Simulation summary

HfSSe [Cm], 2D form, 2L | PET-OMat-S+D3(BJ) (machine-learned potential) | energy of cleavage: 0.42 J/m2
PtSTe [P3m1], sheet, 4 layers | PBE+D3(BJ) | energy of cleavage: 1.09 J/m2
Sb<sub>8</sub>Se<sub>5</sub>STe<sub>6</sub> [P1], 2D form, number of layers: 1 | PET-OMAD-S+D3(BJ) (machine-learned potential) | energy of cleavage: 0.74 J/m2
WMoS<sub>2</sub>Te<sub>2</sub> [Pm], 2D form, number of layers: 1 | PBE+D3(BJ) | energy of cleavage: 0.53 J/m2
BiSb<sub>3</sub>Te<sub>6</sub> [Cm], 2D form, number of layers: 1 | PBE+D3(BJ) | energy of cleavage: 0.66 J/m2
SnGeBi4Te8 [C2/m], sheet, 2 layers | r²SCAN+rVV10 | energy of cleavage: 0.30 J/m2
MoReS4 [C2/m], sheet, 1 layer | r²SCAN+D3(BJ) | energy of cleavage: 0.49 J/m2
Ga<sub>2</sub>TeSe [P3m1], 2D form, 3L | PBEsol+D3(BJ) | energy of cleavage: 0.51 J/m2
BiSbSe3 [R3m], sheet, 2 layers | SevenNet-l3i5+D3(BJ) (machine-learned potential) | energy of cleavage: 0.41 J/m2
Mo2ReS6 [Cm], ultrathin sheet, 2 layers | PBE+D3(BJ) | energy of cleavage: 0.60 J/m2
WMoSe<sub>4</sub> [Pmma], 2D form, 2L | PET-OMAD-S+D3(BJ) (machine-learned potential) | energy of cleavage: 0.92 J/m2
Sb<sub>2</sub>Se<sub>3</sub> [Pnma], 2D form, 3L | PET-MAD-S 1.6+D3(BJ) (machine-learned potential) | energy of cleavage: 0.43 J/m2